Simulation summary

Cu<sub>8</sub>In<sub>3</sub>Sn (P3m1) by r²SCAN -> N(E) within ~0.4 eV of E<sub>F</sub> 0.253 states/eV per atom
Fe<sub>2</sub>Co, film, in (001) orientation,, ~12 Å slab cut parallel to {110} of the cubic parent structure, with Ru occupying the outermost Fe sites by vdW-DF-C09 -> N(E) within ~0.2 eV of E<sub>F</sub> 1.466 states/eV per atom, near-E<sub>F</sub> spin polarization -26.97 %, highest spin moment of any atom 2.424 μB
MgHgZn<sub>2</sub>Se<sub>4</sub> (I-42m), Bi replacing Se, 1/16 substitution by r2SCAN+D3(BJ)-ATM (remark: doubtful) -> net magnetic moment of the simulation cell (spin only) 0.333 μB, highest spin moment of any atom 0.086 μB
Cs<sub>3</sub>RbTeSSe<sub>4</sub> (Cm) by GGA-PBEsol -> directional harmonic mean hole mass ⟨1/m<sub>h</sub>*⟩⁻¹ 1.680 mₑ, mixing enthalpy with respect to Cm Rb<sub>4</sub>TeSSe<sub>4</sub> and Cm Cs<sub>4</sub>TeSSe<sub>4</sub> 6.099 meV/atom
Sr<sub>4</sub>Ni<sub>4</sub>Sb<sub>3</sub>AsN<sub>2</sub> (P1) by GGA-PBEsol -> atomic volume 20 Å^3/atom
Cu2HgSiS3Se (Cm) by HSE12s+SOC -> calculated minimum vertical band gap 1.647 eV, directional harmonic mean hole mass ⟨1/m<sub>h</sub>*⟩⁻¹ 0.416 mₑ
Sc<sub>3</sub>Ru<sub>2</sub>Co (C2/m), Mo replacing Ru, 1/8 substitution by optPBE-vdW -> N(E) within ~0.4 eV of E<sub>F</sub> 0.719 states/eV per atom
Sc<sub>8</sub>P<sub>4</sub>Se<sub>3</sub>S (Fmm2) by HSEsol -> N(E) within ~0.4 eV of E<sub>F</sub> 0.296 states/eV per atom